First-principles data

TbHP4O12 in P21/c by r²SCAN => electron density of states mass 0.55 m_e, effective density of conduction states at 300 K 1e+19 per cm³, distance to the next conduction band 0.69 eV, hole density of states mass 21 m_e, effective density of valence states at 300 K 2.5e+21 per cm³, distance to the next valence band 0.00 eV